Calculated properties

Crystal	Symmetry	Functional	Average volume per atom [Å^3/atom]
In15 O24 Pb1	R-3	DFT-HSE06	13.2
F2 Li2 Mg5 N3 O5 Ti3	P4mm	r2SCAN+rVV10	9.1